First-principles data

Calculations on SnF3 (Fm-3m) with r²SCAN+rVV10 yield a magnetic moment of 0.0 μB per atom.
With RPBE against the same mixture, we obtain for AlGeO(BO₃) (Pnma) (compare: mixture) a ΔE_RPBE vs. competing-phase mixture of -12 meV/atom.
Calculations on SrPd₂ (P6₃/mmc) with r2SCAN yield a bandwidth of hyperbolic dispersion of 0.00 eV, a chroma C* of 2, a CIELAB L* of 77, an a* value of 0.00, a b* of 2 and a lowest plasma energy ħω_p over all polarisations of 1.96 eV.
Calculations on Hf3W2ReGe3 (Amm2) with r2SCAN yield a magnetic moment of 0.0 μB per atom.